When VNiB₃ (Cmcm) is calculated with r²SCAN (remark: the magnetic order is undecided), the maximum local magnetic moment is 0.17 μB, the spontaneous magnetization is 0.00 T, the absolute value of the spin polarization at E_F is 0.00 % and the energy gain of the FM state over the most stable alternative spin configuration is -1 meV per magnetic atom.

When Ag₅Ni₂V₃O₁₂ (C2) is calculated with r2SCAN+U, the maximum local magnetic moment is 1.66 μB, the spontaneous magnetization is 0.00 T and the energy gain of the FM state over the most stable alternative spin configuration is -3.7 meV per magnetic atom.